Simulation summary

zinc-blende AlP (F-43m), Li at an interstitial site
functional: DFT (r2SCAN)
Bader charge of the Li atom (defect charge +1): 0.86 e